Simulation summary

Within r2SCAN, Co2Al3Si (Fd-3m) is found to have a ⟨V_Bader⟩(Co) of 20.3 Å^3, a ⟨V_Bader⟩(Al) of 6.9 Å^3 and a ⟨V_Bader⟩(Si) of 13.3 Å^3.

C11H16N2O3 (P-1) was studied in r²SCAN+rVV10, where its average partial charge on carbon by Bader partitioning equals 0.47 e, its average partial charge on hydrogen by Bader partitioning equals 0.07 e, its average partial charge on oxygen by Bader partitioning equals -1.22 e and its average partial charge on nitrogen by Bader partitioning equals -1.32 e.

Within r²SCAN+rVV10, Tl3Bi2InS6 (C2/m) is found to have a magnitude of C_Q(In) of 45.8 MHz and a highest zero-field quadrupole resonance frequency of the In nuclei of 7.50 MHz.

Within r2SCAN, La3Ir2Ge4 (C2/m) is found to have an average interband ε₂ between 800 and 2500 nm of 30.

Within r²SCAN + SOC, Tl2GeO3 (Cmc21) is found to have an E_g (r2SCAN+SOC) of 2.67 eV.

Within r2SCAN, Al8Si (I4/mmm) is found to have a per-atom electron population of the occupied Al(3p) states of 2.0, a mean energy of the filled aluminum 3p states measured from the Fermi level of -4.71 eV, a per-atom electron population of the occupied Si(3p) states of 2.6 and a mean energy of the filled silicon 3p states measured from the Fermi level of -4.44 eV.

Within r²SCAN+rVV10 shifted to the HSE06 gap, C5H4MgN2O5 (P21) is found to have a b-axis refractive index at 589 nm of 1.57, an index of refraction at 589 nm for light polarized 58° from the c-axis of 1.78 and an index of refraction at 589 nm along a principal axis tilted 29° from a of 1.88.

Within r2SCAN, Mg4Ag2Ga (R-3m) is found to have an enthalpy of formation of -0.1 eV/atom.

Within r²SCAN+rVV10, the 119Sn Mössbauer spectrum of La6SnTe5 (C2/m) is found to have a δ(Sn) relative to CaSnO3 or SnO2 of 1.95 mm/s and a QS(Sn) of -0.02 mm/s.

Within r2SCAN, La2ZnGa4Al3 (P-4m2) is found to have a per-atom electron population of the occupied Ga(4s) states of 1.1, a mean energy of the filled gallium 4s states measured from the Fermi level of -7.09 eV, a per-atom electron population of the occupied Ga(4p) states of 2.4, a mean energy of the filled gallium 4p states measured from the Fermi level of -3.33 eV, a per-atom electron population of the occupied Al(3p) states of 2.0 and a mean energy of the filled aluminum 3p states measured from the Fermi level of -3.95 eV.

Hf4VSn3 (I4/mcm) was studied in r2SCAN, where its ⟨V_Bader⟩(Hf) equals 17.6 Å^3, its ⟨V_Bader⟩(V) equals 14.6 Å^3 and its ⟨V_Bader⟩(Sn) equals 27.1 Å^3.

Within r2SCAN, Sm3GaO6 (Cmc21) is found to have a shortest Ga–O bond length of 1.84 Å and a shortest Sm–O bond length of 2.26 Å.